* ZrRhAg2 (I4/mmm): DFT (r2SCAN) plasma frequency 4.42 eV, v_F,rms 7.06 ×10⁵ m/s, product of resistivity and mean free path 18.9 ×10⁻¹⁶ Ω m², minimum unscreened plasma frequency 3.04 eV, largest principal plasma frequency 4.97 eV, best-axis ρλ 14.8 ×10⁻¹⁶ Ω m²
* Zr4Pd2N (Fd-3m): DFT (r2SCAN) g(E_F) 0.64 per eV per atom
* La2Am (R-3m): DFT (r2SCAN) Am 5f orbital occupancy per atom 6.7, occupied Am 5f band center relative to the Fermi level -0.96 eV
* Ru2WGa (Fm-3m): DFT (r2SCAN) plasma frequency 3.82 eV, v_F,rms 2.83 ×10⁵ m/s, product of resistivity and mean free path 10.9 ×10⁻¹⁶ Ω m², transport spin polarisation 31 %